Calculated properties

Crystal; Space group; System; Method; Remark; Result
gas-phase reaction AlH2(NEt2) → AlH(NEt2) + H; -; -; a collision-limit estimate on PBE0-D3(BJ); not checked against measurements; "upper-limit estimate of log10(k_∞ / s⁻¹) at T = 200 °C -20.1; upper-limit estimate of log10(k_∞ / s⁻¹) at T = 300 °C -13.6; upper-limit estimate of log10(k_∞ / s⁻¹) at T = 400 °C -9.1"
amorphous In-Ga-Zn oxide (In:Ga:Zn = 1:3:6); -; "Zn atom (bonded to 4 O; 2.40 Å from the defect) at interstitial H (charge +1; as a hydroxyl; nearest metals Zn at 2.4 Å, Zn at 2.5 Å, Zn at 2.6 Å, Zn at 2.8 Å and Zn at 2.9 Å)"; r²SCAN; "not checked against measurements; a learned potential made the glass; includes a lasting rearrangement of the glass; without the cell's charged background, about 0.2 eV higher per unit of positive charge; with the core hole its sign may differ"; "initial-state chemical shift of the Zn 1s binding energy from its mean in the defect-free film -0.17 eV; Zn 1s binding energy shift in the initial-state approximation, relative to the same atom without the defect -0.14 eV"
the aqueous equilibrium [TeCl3(OH)(H2O)] + Cl⁻ + H⁺ ⇌ [TeCl4(H2O)2]; -; -; PBE0-D3(BJ)/SMD//B3LYP-D4 with 12 explicit outer waters; not checked against measurements, and ωB97M-V/SMD's mean absolute error on binding constants is 1.8 log units; base-10 logarithm of the equilibrium constant at 25 °C -8.7
isolated neutral Sb–Tl atom pair; -; lowest-energy spin-unrestricted solution found; scalar-relativistic Hartree-Fock; unlike r2SCAN's; "net number of unpaired spins at a separation of 0.5 Å 2; net number of unpaired spins at a separation of 0.6 Å 6; net number of unpaired spins at a separation of 2 Å 2"
monoclinic hafnium oxide; P21/c, No. 14; V_Hf defect, spin-polarized, total moment 1 μB at charge state -1 and 0 μB at charge state -2, not the lowest-energy structure but a metastable one at charge state -1; HSE06 + one-dimensional multiphonon theory; "one charge is never the lowest (negative U); the host also self-traps holes; from an extrapolated curve; near or past the s-wave limit, so it only shows fast capture; depends on where the coupling is taken; such values missed their lab check badly, and real capture can be far faster"; "σ_p(T = 300 K) for direct multiphonon capture of a hole at a defect of charge -2 1.6e-13 cm²; σ_p(T = 150 K) for direct multiphonon capture of a hole at a defect of charge -2 2e-13 cm²; σ_p(T = 450 K) for direct multiphonon capture of a hole at a defect of charge -2 1.4e-13 cm²; nonradiative hole capture coefficient at 300 K, direct multiphonon emission, for a centre initially in charge state -2 1e-06 cm³/s; E_a(σ_p) near 300 K, q = -2 before capture -0.01 eV"
1H-WS2 monolayer, free-standing, with two side-by-side S vacancies in the upper S plane and one Ta atom; -; -; HSE06+rVV10 on r²SCAN+rVV10 geometries; "not checked against measurements; from below, a trap on the path costs more to leave; the highest hop lies on one face, not in the crossing; assumes that the spin changes freely"; "E_b(top→bottom) through the sheet, referenced to the landing site 4.65 eV; ΔE‡ for upward passage through the sheet, relative to the landing site on the lower face 1.18 eV"
gas-phase reaction MoCl4 + NH3 → MoCl3(NH2) + HCl; -; -; PBE0-D3(BJ); "not checked against measurements; the barrier from the reactants' complex may be much higher"; "single-step enthalpy barrier at 298 K from separated reactants 48.4 kJ/mol; ΔS‡ (298 K, 1 bar), one step, relative to separated reactants -132 J/(mol K)"
amorphous In-Ga-Zn-O (In:Ga:Zn = 1:1:2); -; "Ga atom (bonded to 4 O; 2.83 Å from the defect) at interstitial H (charge +1; as a hydroxyl; nearest metals Ga at 2.4 Å, Zn at 2.6 Å, Zn at 2.8 Å, Ga at 2.8 Å and In at 3.0 Å)"; r²SCAN; "not checked against measurements; a learned potential made the glass; without the cell's charged background, about 0.2 eV higher per unit of positive charge; with the core hole its sign may differ"; "initial-state chemical shift of the Ga 1s binding energy from its mean in the defect-free film -0.26 eV; Ga 1s binding energy shift in the initial-state approximation, relative to the same atom without the defect 0.10 eV"
step Ni(CH3CH(CH2)NC(CH3)NCH(CH3)CH3)* → Ni* + CH3CH(CH2)NC(CH3)NCH(CH3)CH3* on the Al/Ni-terminated NiAl(110) surface; -; -; rev-vdW-DF2; "this method missed its lab check; the saddle has no imaginary mode on a rigid slab"; activation energy from the adsorbed reactant 0.42 eV
F-modified alpha-Al2O3(0001) carrying 15.3 bridging F per nm², after each of 4.4 O per nm² was replaced by 2 F; -; 1.37 nm^2 surface supercell; r²SCAN+rVV10; a rebuilt layer, which a real surface needn't reach; "E_HOMO of the slab (vs. vacuum level) -9.58 eV; LUMO level of the slab relative to vacuum -2.69 eV"
reaction Ru(cyclo[CH2CHCHCHCHCH])* → Ru* + cyclo[CH2CHCHCHCHCH]* on Ru(0001) precovered with 9.8 O per nm²; -; cell cross-section 1.02 nm^2; RPBE//rev-vdW-DF2; "the barrier may be too high, as the path starts above the reactants' lowest state; the layer rearranges into a higher form than its reference, and a lower one may exist; the clean surface's value is doubtful; DFT didn't follow the whole path; it binds differently on the clean surface"; change in transition-state energy from the clean surface, with both energies relative to the gas 2.71 eV
adsorbed rhodium cluster of 3 atoms on clean TiN(100); -; not reacted with the substrate; r²SCAN+rVV10; this method missed its lab check; energy of the heaped or upright form less the flat-lying form 0.75 eV
Al0.75Sc0.25N:Ca,Zr (4.17 and 4.17 cat%, respectively), layered hexagonal structure with the layers fixed flat; -; cell and ions relaxed to zero stress, single Al32Sc12Zr2Ca2N48 SQS cell; GGA-PBEsol; not checked against measurements; E − E_wz 62.0 meV per formula unit
tetragonal Hf0.5Zr0.5O2 in P42/nmc with W at 12.5% of the cation sites and cation vacancies at 6.25% of the cation sites for charge neutrality; -; cell and ions relaxed to zero stress, single Zr14Hf12W4O64 SQS cell; HSE; "the same calculation in r2SCAN+rVV10 missed its lab check; the tetragonal cell is distorted, and is tetragonal only on average"; "direction-averaged clamped-strain static permittivity 28.5; smallest principal value of ε_r^S (static) 25.1; intermediate principal low-frequency dielectric constant at constant strain, ionic plus electronic 27.1; highest principal static relative permittivity at constant strain 33.3"
substitutional Zn at the Ti site 1.3 Å below the Al-terminated γ-TiAl(110) surface; -; indices in the basis of the four-atom cell's lattice vectors; BEEF-vdW on rescaled rev-vdW-DF2 geometries; the same calculation in rev-vdW-DF2 missed its lab check on pure metals; "substitutional formation energy E_form (Zn supplied by solid zinc, Ti removed to solid titanium) 0.34 eV; solute segregation energy (zero at the corresponding site 4.2 Å deep, negative where this site is more stable) -0.07 eV"
YAG (Y3Al5O12); Ia-3d; Hf on Y's site; r²SCAN; -; "no. of unpaired e⁻ (charge +1) 0.0; no. of unpaired e⁻ (charge 0) 1"